| Formula | Space group | Case | Theory | Computed Eg [eV] |
|---|---|---|---|---|
| Cs2KInBr4 | No. 10 | at 1.5 GPa | LDA | 2.67 |